rev-vdW-DF2 predicts that layered hexagonal AlN in P63/mmc (-1.5% biaxial strain in the (10-10) plane) has an energy difference ΔE with respect to the unstrained lattice of 4.347 meV atom⁻¹ and an average in-plane normal stress (+ tensile, − compressive) of -4.770 GPa.

MACE-MPA-0 (machine-learned potential) gives ilmenite-type ZnSiO₃ in R3̄, rhombohedral (-1.5% [11̄00] uniaxial strain) an energy difference ΔE with respect to the unstrained lattice of 1.837 meV atom⁻¹ and a uniaxial stress (tension positive) of -4.152 GPa.

MACE-MPA-0 (machine-learned potential) predicts that Hf₂CN in R3̄m, rhombohedral (+0.5% (0001) biaxial strain) has an energy difference ΔE with respect to the unstrained lattice of 1.067 meV atom⁻¹ and an average in-plane normal stress (+ tensile, − compressive) of 2.807 GPa.

PET-OMat-S (machine-learned potential) gives B₆N₅P in R3, rhombohedral (-1.2% (0001) biaxial strain) an energy difference ΔE with respect to the unstrained lattice of 5.526 meV atom⁻¹ and an average in-plane normal stress (+ tensile, − compressive) of -10.92 GPa.

PBE+D3 gives HgCdBr₄ in P4̄m2, tetragonal ((001) biaxial strain, ε_∥ = +1.5%, ε_⊥ = 0) an energy difference ΔE with respect to the unstrained lattice of 1.725 meV atom⁻¹ and an average in-plane normal stress (+ tensile, − compressive) of 0.527 GPa.

PET-MAD-S 1.6 (machine-learned potential) gives a sheet of Sb₂Se₂Te (in-plane uniaxial ε = +1.5%, ⊥ shortest lattice translation) an energy difference ΔE with respect to the unstrained lattice of 1.150 meV atom⁻¹ and a 2D uniaxial stress σ (positive in tension) of 0.800 N/m.

PET-MAD-S 1.6 (machine-learned potential) gives FeB-type PtY (+2.4% [001] uniaxial strain) an energy difference ΔE with respect to the unstrained lattice of 2.906 meV atom⁻¹ and a uniaxial stress (tension positive) of 1.700 GPa.

PET-OMat-S (machine-learned potential) gives RuCoNi3Al5 in Amm2 (+1.5% uniaxial strain along [010]) an energy difference ΔE with respect to the unstrained lattice of 1.750 meV atom⁻¹ and a uniaxial stress (tension positive) of 3.042 GPa.

PBEsol predicts that GeSiO₄ in P2₁, monoclinic (-0.5% (001) biaxial strain) has an energy difference ΔE with respect to the unstrained lattice of 0.102 meV atom⁻¹ and an average in-plane normal stress (+ tensile, − compressive) of -0.238 GPa.

MACE-MPA-0 (machine-learned potential) predicts that Al₂Ga₂La₃Cl in Cm, monoclinic (-0.8% [010] uniaxial strain) has an energy difference ΔE with respect to the unstrained lattice of 0.402 meV atom⁻¹ and a uniaxial stress (tension positive) of -0.654 GPa.

PET-OMAD-S (machine-learned potential) gives CuPt-ordered GaInAs₂ in R3m, rhombohedral (-1.5% (0001) biaxial strain) an energy difference ΔE with respect to the unstrained lattice of 4.499 meV atom⁻¹ and an average in-plane normal stress (+ tensile, − compressive) of -1.886 GPa.

PET-OMat-S+D3(BJ) (machine-learned potential) gives Ge₃Si₃N₈ in P6̄, hexagonal ((0001) biaxial strain, ε_∥ = +1.5%, ε_⊥ = 0) an energy difference ΔE with respect to the unstrained lattice of 7.669 meV atom⁻¹ and an average in-plane normal stress (+ tensile, − compressive) of 7.040 GPa.

PET-OMat-S (machine-learned potential) gives Zn₃AuNi₃Pt in P4̄m2, tetragonal ((100) biaxial strain, ε_∥ = +1.6%, ε_⊥ = 0) an energy difference ΔE with respect to the unstrained lattice of 6.734 meV atom⁻¹ and an average in-plane normal stress (+ tensile, − compressive) of 4.768 GPa.

PBE gives Ag2AlInTe4 in I-4 (-0.8% biaxial strain in the (001) plane) an energy difference ΔE with respect to the unstrained lattice of 0.644 meV atom⁻¹ and an average in-plane normal stress (+ tensile, − compressive) of -0.352 GPa.

PET-OMat-S+D3(BJ) (machine-learned potential) predicts that Mo₄Te₃S₅ in Cm, monoclinic (-1.5% (100) biaxial strain) has an energy difference ΔE with respect to the unstrained lattice of 6.132 meV atom⁻¹ and an average in-plane normal stress (+ tensile, − compressive) of -3.347 GPa.

SevenNet-0 (machine-learned potential) gives GeSi₃ in Imm2, orthorhombic ((010) biaxial strain, ε_∥ = +1.5%, ε_⊥ = 0) an energy difference ΔE with respect to the unstrained lattice of 5.258 meV atom⁻¹ and an average in-plane normal stress (+ tensile, − compressive) of 2.540 GPa.